Pb4 S5 Sr1 in Immm was studied in GAM (remark: doubtful), where its mean electron mass equals 0.43 electron masses.

Within r²SCAN, Cs1 Ge1 I6 Sb1 in P312 is found to have a mean electron mass of 0.65 electron masses.

Within GGA-PBEsol, SiSnGe2O8 in Imm2 is found to have a mean electron mass of 0.25 electron masses.

Within r²SCAN, Ag1 Bi1 Rb2 in Cmcm is found to have a mean electron mass of 0.19 electron masses.

Within N12, NaBaSF in P4/nmm is found to have a mean electron mass of 0.41 electron masses.

LiBeP in R-3m was studied in r²SCAN, where its mean electron mass equals 0.32 electron masses.

Within v2-sregTM, Bi1 La1 O6 Ra2 in C2/m is found to have a mean electron mass of 0.46 electron masses.

Within rVV10, Bi1 In1 S6 Sb2 in Cm is found to have a mean electron mass of 0.35 electron masses.